First-principles data

Compound & Space group & Method & Unscreened Drude plasma energy [eV] & Minimum unscreened ħω_p over polarizations [eV] & Lowest plasmon energy ħω_pl [eV] & Plasmonic quality factor −ε$_{1}$/ε$_{2}$ at 633 nm & Fraction of incident sunlight absorbed by an opaque specimen [%] & Daylight transmission at 10 nm thickness [%] \\
\hline
Mg$_{4}$IrAg & No. 12 & r2SCAN & 5.64 & 4.95 & 10.73 & 0.38 & 35 & 30 \\